First-principles data

KNa3Pa2S6 (C2/m); r2SCAN; electron effective mass along b: 4.6 m0; effective mass of electrons along the crystallographic c axis: 5.7 m0
PdSnSe3 (C2/m); r²SCAN+rVV10; electron effective mass along b: 0.26 m0; electron mass 8° off the ab-plane normal: 0.27 m0; electron effective mass in a direction tilted 8 degrees from the a axis: 1.1 m0
high-pressure orthorhombic FeP4; r2SCAN; effective mass of electrons along the crystallographic c axis: 0.45 m0; me* along a: 0.77 m0; electron effective mass along b: 1.3 m0
C18H14O (P21); r²SCAN+rVV10; electron effective mass along b: 3.0 m0; electron effective mass in a direction tilted 9 degrees from the a axis: 4.1 m0; electron mass 9° off the ab-plane normal: 29 m0
Rb2NaMg2H7 (I4/mmm); r2SCAN; electron effective mass in the ab plane: 0.60 m0; effective mass of electrons along the crystallographic c axis: 2.0 m0
Si (Cm); r2SCAN; electron effective mass along b: 0.35 m0; electron effective mass at 15° from the c axis: 0.54 m0; me* (15° from a*): 1.3 m0; vs experimental value: Si (phase not stated): electron mass 0.19 m_e (lowest value of the anisotropic mass)
BaNpMoO6 (P312); r2SCAN; electron effective mass in the ab plane: 16 m0; effective mass of electrons along the crystallographic c axis: 4.2 m0
Li2C2O2N8·4H2O (P-1); r²SCAN+rVV10; electron effective mass in a direction tilted 3 degrees from the a axis: 2.4 m0; effective electron mass at 25° to the [110] direction: 8.2 m0; electron mass 9° off the ab-plane normal: 30 m0
KBi(SO4)Cl2 (P212121); r2SCAN; effective mass of electrons along the crystallographic c axis: 1.9 m0; me* along a: 2.7 m0; electron effective mass along b: 5.0 m0
Li3TiV2O6 (P-1); r²SCAN+U; me* along a: 0.89 m0; electron effective mass at 14° from the normal to the ac plane: 4.0 m0; electron effective mass at 19° from the c axis: 13 m0
Cs2LiVS4 (Fddd); r²SCAN+rVV10; me* along a: 1.3 m0; electron effective mass along b: 2.1 m0; effective mass of electrons along the crystallographic c axis: 3.2 m0
AgMg2InS4 (I-42m); r2SCAN; electron effective mass in the ab plane: 0.25 m0; effective mass of electrons along the crystallographic c axis: 0.27 m0
K2LaBiTe4 (P2/m); r²SCAN+rVV10; electron effective mass along b: 0.16 m0; electron effective mass in a direction tilted 7 degrees from the a axis: 0.41 m0; electron mass 7° off the ab-plane normal: 0.89 m0
Li3RhH4 (Cmcm); r2SCAN; me* along a: 0.099 m0; electron effective mass along b: 0.81 m0; effective mass of electrons along the crystallographic c axis: 1.4 m0
CaLa2Te4 (P2/m); r²SCAN+rVV10; electron effective mass along [101]: 0.31 m0; electron effective mass along b: 0.31 m0; electron effective mass along [10−1]: 2.5 m0
CdAsCl (P21/m); r²SCAN+rVV10; electron effective mass along b: 0.14 m0; electron mass 2° off the ab-plane normal: 0.28 m0; electron effective mass in a direction tilted 2 degrees from the a axis: 0.78 m0
RbLuPo2 (R-3m); r²SCAN+rVV10; electron effective mass in the ab plane: 0.38 m0; effective mass of electrons along the crystallographic c axis: 0.78 m0
Rb4PuF10 (P4/m); r2SCAN; effective mass of electrons along the crystallographic c axis: 5.0 m0
Mg2MnNb2O8 (C2/c); r²SCAN+U; electron mass 9° off the ab-plane normal: 3.4 m0; electron effective mass in a direction tilted 9 degrees from the a axis: 9.3 m0
Na2MgGeCl6 (R3); r2SCAN; electron effective mass in the ab plane: 1.5 m0; effective mass of electrons along the crystallographic c axis: 0.70 m0
Sr3EuCl8 (I4/mmm); r²SCAN+rVV10; electron effective mass in the ab plane: 0.77 m0; effective mass of electrons along the crystallographic c axis: 0.83 m0
MnHfBr6 (P-31c); r²SCAN+U+rVV10; electron effective mass in the ab plane: 2.6 m0; effective mass of electrons along the crystallographic c axis: 22 m0
Ba3MgSi2O8 (P-3); r2SCAN; electron effective mass in the ab plane: 1.1 m0; effective mass of electrons along the crystallographic c axis: 1.2 m0
CdSnBr4 (C2/m); r²SCAN+rVV10; electron effective mass along b: 0.38 m0; electron mass 11° off the ab-plane normal: 0.51 m0; electron effective mass in a direction tilted 11 degrees from the a axis: 1.6 m0